AsS2 (C2) was studied in HSE, where its calculated direct gap Eg^dir equals 2.83 eV and its calculated band gap in the presence of spin-orbit coupling equals 2.48 eV. KFeGaF6 (C2/c) was studied in HSE, where its calculated direct gap Eg^dir equals 3.88 eV.